Within transition-state theory on RPBE//r2SCAN+rVV10, the etch step (*Si)3Si• + CHF3(g) → (*Si)3SiF + CHF2(g) (the dangling bond taking F from CHF3) on H/Si(111) at a coverage of one H on every top-layer Si atom (lateral cell size: 1.15 nm²) (remark: r2SCAN+rVV10 missed its lab check on barriers; semilocal DFT tends to lower or remove radicals' barriers) is found to have a common logarithm of the rate in s⁻¹ per empty site for crossing the barrier from the gas at 1 Torr and 25 °C of -16.4, a common logarithm of the rate in s⁻¹ per empty site for crossing the barrier from the gas at 1 Torr and 250 °C of -8.0 and a common logarithm of the rate in s⁻¹ per empty site for crossing the barrier from the gas at 1 Torr and 600 °C of -3.3.